According to r²SCAN, the (10-10) surface of delta-Ni2Al3 (P-3m1) (no spin) has a surface energy γ of 1.98 J/m². According to r²SCAN, fresnoite-type Ba2VSi2O8 has an incompressibility of 90 GPa. At the r²SCAN level, AlNb3O9 (P-6c2) shows a calculated bandgap of 4.30 eV. According to r²SCAN, the tantalum vanadium carbide TaVC (P3m1) has a modulus of elasticity in shear of 125 GPa and a Young's modulus of 322 GPa.